Formula; Case; Functional; Remark; Result
thermal ALD of Ni on Ni(111) from Ni(tmeda)Cl2, then O2, then H2; doses: 10 Pa for 2 s then 100 Pa for 10 s then 100 Pa for 10 s, with 5 s purges, tmeda: tetramethylethylenediamine; a mean-field microkinetic model on r2SCAN+rVV10//rev-vdW-DF2 (worse than guessing on published processes); "this model missed its lab check; the model has no sink for the precursor's carbon, so any that stays limits growth; the precursor may be bound too weakly, as this method favours another spin; no growth of Ni, with solid NiO favoured; that may be false, as this functional puts deposition too far uphill"; net growth per cycle (GPC) of Ni at 100 °C 0.00 atoms/nm²
reaction Al(N(CH3)2)(EtCp)* → Al(EtCp)* + N(CH3)2* on Al-terminated NiAl(100); -; harmonic transition-state theory on optB88-vdW//rev-vdW-DF2; "the same calculation in rev-vdW-DF2 missed its lab check on barriers; an adsorbate's ring lies on the surface, and has nearly left its metal"; "base-10 logarithm of the forward reaction rate constant in s⁻¹ at 200 °C 2.2; base-10 logarithm of the forward reaction rate constant in s⁻¹ at 300 °C 4.2; base-10 logarithm of the forward reaction rate constant in s⁻¹ at 400 °C 5.6; base-10 logarithm of the per-site reverse rate constant in s⁻¹ at 300 °C and unit coverages 5.0"
amorphous InZnO_x (In/Zn = 5/1); "Zn atom (bonded to 4 O; 3.99 Å from the defect) at an O vacancy holding one H (charge +1; as H on metal; the missing O was bonded to 3 In; nearest metals In at 2.0 Å, In at 2.3 Å, In at 2.3 Å, Zn at 3.0 Å and In at 3.4 Å)"; r²SCAN; "not checked against measurements; a learned potential made the glass; without the cell's charged background, about 0.2 eV higher per unit of positive charge; with the core hole its sign may differ"; "initial-state zinc 1s core-electron binding energy minus its mean value in the film without defects -0.27 eV; ΔEB(Zn 1s, initial state) with respect to the same site in the defect-free cell 0.18 eV"
gaseous Ga(NEtMe)2; name: bis(ethylmethylamido)gallium; binary-encounter-Bethe (BEB) theory on G0W0 levels//ωB97X-D3(BJ); not checked against measurements; electron impact energy at maximum σ_ion 73 eV
substrate-free Hf0.5Zr0.5O2 film with a thickness of 5 cation layers, cut parallel to the (111) plane of the polar Pca21 crystal; polar c axis, alternating Hf/Zr planes, 2 × (O → NH) per 45 Å² surface cell on each side; r2SCAN+rVV10; "not checked against measurements; sensitive to the arrangement of H"; "vacuum level difference between the polar faces (positive minus negative) -1.32 eV; ionisation potential shift relative to the clean slab (measured from the bulk valence band maximum, averaged over the two faces) -1.25 eV"
cleavage of the Ge–O bond by aqueous F⁻ in the GeH(SiH3)2-OH cluster model of SiGe; 3 additional explicit H₂O, etchant at 1 mol L⁻¹, associative reaction path; r2SCAN-D4/SMD//B3LYP-D4; "this method missed its lab check; rough, as its top isn't a saddle"; "Gibbs free energy barrier at 25 °C (largest rise from the reactants or any preceding minimum) 82.6 kJ/mol; per-bond log10 TST rate (rate in s⁻¹) for 1 M etchant at T = 25 °C -1.7"
zircon-type HfSiO4; defect pair of aluminum replacing silicon and antisite silicon on the hafnium sublattice, charge -1, atom: Si with 5 O at 1.70 to 1.91 Å and 1 Si at 2.55 Å, part of the defect; HSE06 ΔSCF on r2SCAN geometries; "such values missed their lab check; the frozen core may make Si's shifts 10 to 20% too large"; Si 2p core-level shift relative to the perfect crystal 1.87 eV
N dangling bond bonded to two Si, close to the interface of Si3N4 on polar Al0.25Ga0.75N faces; Si3N4/Al0.25Ga0.75N interface #2 (N-polar, (000-1)), 4.6 Å on the amorphous Si3N4 side; r²SCAN; "one site in one model; the same calculation in HSE06 missed its lab check"; thermodynamic charge-state transition energy (0/-1) from the valence band top of Al0.25Ga0.75N 1.07 eV